DFT results

Calculations on a random zinc-blende In0.5Ga0.5P alloy with DFT-r2SCAN yield a mean QTAIM (Bader) charge of Ga of 0.93 e, a mean QTAIM (Bader) charge of In of 0.97 e and a mean QTAIM (Bader) charge of P of -0.95 e. With r2SCAN+rVV10, we obtain for Hf(NEt2)4 adsorbed on Ru(0001), with a full layer of H in fcc hollows (non-dissociative adsorption, θ = 0.63 nm⁻²) (remark: at best metastable, as a reacted form is lower in r2SCAN+rVV10) a shortest adsorbate-surface H(ads)···Ru(surf) contact (non-bonded) of 2.72 Å, a maximum change in Hf–N bond length upon adsorption of 0.013 Å and a maximum change in C–H bond length upon adsorption of 0.011 Å. With harmonic transition-state theory on rev-vdW-DF2, we obtain for the reaction Ru(acac)3* → Ru(acac)2* + acac* on Al-terminated RuAl(100) (acac: acetylacetonate) (remark: this method missed its lab check on barriers; the path may rise further; only an estimate, as no saddle converged) a log10 of the forward rate coefficient in s⁻¹ at 200 °C of 7.8, a log10 of the forward rate coefficient in s⁻¹ at 300 °C of 8.8, a log10 of the forward rate coefficient in s⁻¹ at 400 °C of 9.4, a log10 of the reverse rate coefficient in s⁻¹ per surface site at 300 °C, for unit coverages of the reacting species of -29.0 and a log10 of the probability of reaction per surface impingement from the gas at 300 °C of 0.0. With r2SCAN+SOC, we obtain for LaAuAl [Pnma, #62] (r²SCAN geometry, b < c < a setting) a specific Sharvin conductance, (111) plane of 0.366 ×10¹⁵ S/m². With DFT-r2SCAN, we obtain for an ordered alloy formed by replacing 1 out of every 8 Si atoms with Ge in elemental silicon [Fd-3m, #227] (P-43m Si<sub>7</sub>Ge cell, zero net charge, [111] tensile loading, transverse and shear stresses relaxed) a true tensile stress at 15% strain of 19.9 GPa, a true tensile stress at 17.5% strain of 20.5 GPa, a true tensile stress at 18.8% strain of 20.5 GPa, a true tensile stress at 20% strain of 20.5 GPa, a true tensile stress at 21.2% strain of 20.1 GPa and a true tensile stress at 22.5% strain of 19.5 GPa. With B2GP-PLYP-D3(BJ)//ωB97X-D3(BJ), we obtain for the gas-phase electron-impact dissociative ionization e + IrH(PF<sub>3</sub>)<sub>4</sub> → IrH(PF<sub>3</sub>)<sub>3</sub>⁺ + PF<sub>3</sub> + 2e (remark: not checked against measurements) a thermochemical threshold at 0 K of 10.52 eV. Calculations on a free-standing (011) film of 8 cation layers cut from polar orthorhombic (Pca21) Hf0.5Zr0.5O2 (polar axis c, Hf and Zr in alternate planes, with 3 HCl taken up on each face per 37 Å² cell) with r2SCAN+rVV10 (remark: not checked against measurements; it may have no barrier to the lower form; only metastable) yield a bulk-normalized polar displacement at the slab center (component along the bulk polarization) of 62 %, a magnitude of the in-plane relative cation–anion displacement in the middle of the slab of 0.190 Å and a mid-slab polar offset of cations from anions in the direction of the positive surface of 0.063 Å. Calculations on F<sub>O</sub> in rutile tin(IV) oxide (minimum-energy configuration at every charge state) with DFT-r2SCAN (remark: not checked against measurements) yield a relaxation volume ΔV<sub>rel</sub> of the +1 charge state, Fermi energy at the valence band edge of 0.6 Å³, a charge-state +1 relaxation volume, Fermi level pinned to the conduction band edge of 9.2 Å³, a dΔE_f/dε for (001) in-plane biaxial strain (positive in tension), q = +1, ε<sub>F</sub> = 0 at the VBM of 6 meV/% and a slope of defect formation energy vs. tensile strain, uniaxial stress along [100], charge +1, Fermi level at the valence band edge of 1 meV/%. With DFT-r2SCAN, we obtain for an O atom (bonded to 2 Ga and 1 Zn; 2.63 Å from the defect) at an O vacancy holding two H (charge 0; as two H on metals; the missing O was bonded to 2 Ga and 1 Zn; nearest metals Ga at 1.7 Å, Ga at 1.9 Å, Zn at 2.0 Å, Zn at 3.8 Å and In at 3.9 Å) in amorphous InGaZnO<sub>4</sub> (a-InGaZnO<sub>4</sub>) (remark: such values missed their lab check; a learned potential made the glass) a ¹⁷O NMR quadrupolar coupling parameter C_Q of 3.37 MHz and an EFG asymmetry parameter η of 0.65. With r2SCAN+rVV10, we obtain for the reaction Si-Si + NH3 → Si-NH2 + H-Si of one molecule with one Si-Si bond in a-Si:H with 10 at.% H (H<sub>12</sub>Si<sub>108</sub> model) (at one 2.33 Å bond picked as typical, with the attacked Si bonded to 4 Si, and the leaving Si to 4 Si at angles of 98°, 99° and 102° to the bond, in the product) (remark: a learned potential made the glass; other bonds change too) a separation between the attacked Si and the departing Si of 3.36 Å, a distance between the attacked Si and the N of the molecule of 1.81 Å, a distance of the transferred hydrogen atom from the molecule's nitrogen atom of 3.48 Å and a leaving Si–transferred H separation of 1.54 Å. Calculations on gaseous BOBr (name: bromooxoboron) with ωB97M-V//ωB97X-D3(BJ) yield a Br 4p weight in the hole orbital created by vertical ionization of 58 %, an O 2p weight in the hole orbital created by vertical ionization of 40 % and a root-mean-square orbital radius r<sub>rms</sub> of the electron removed by vertical ionization of 1.8 Å. Calculations on CaZn2Al2 [I4/mmm] ((101) top surface, current in that plane and perpendicular to [010], single crystal with fully diffuse surfaces) with r2SCAN + a Boltzmann size-effect model (remark: not checked against measurements; its bulk resistivity comes from a calculation that missed its lab check) yield a thin-film resistivity at 295 K and 5 nm thickness of 23.2 μΩ cm, a thin-film resistivity at 295 K and 10 nm thickness of 16.7 μΩ cm and a thin-film resistivity at 295 K and 20 nm thickness of 13.3 μΩ cm.